Computed values

Al on Al(100), at 270 K and 0.17 ML/s by PBE hop and exchange barriers with kinetic Monte Carlo -> atoms swapped into the seed 0.0 %
Ag/Ag(100) at +2% strain, 240 K and 0.05 ML/s by PBE hop and exchange barriers with kinetic Monte Carlo -> atoms swapped into the seed 0.0 %
palladium deposited at 0.3 monolayers per second on the (100) face of palladium at 390 K by PBE hop and exchange barriers with kinetic Monte Carlo -> atoms swapped into the seed 0.0 %
Cu film grown at 550 K and 6.2 ML/s on the Pd(100) substrate strained by −2% by PBE hop and exchange barriers with kinetic Monte Carlo -> atoms swapped into the seed 3.40 %